Task: estimate the r2SCAN, on the structure from HSEsol, of the electrons alone, at long wavelengths result for CsCu3Er2Se5 (Cmcm).
Answer: refractive index in r2SCAN 2.809 and birefringence in r2SCAN 0.163

Q: What does r2SCANh, of the electrons alone, at long wavelengths give for titanium(IV) oxide-B?
A: The birefringence is 0.063 and the refractive index is 2.271.
When TiO2 (phase not stated) is measured, the refractive index is 2.9 (at 488 nm, 298 K). When TiO2 (rutile, P42/mnm) is measured, the size of the birefringence is 0.287 (visible).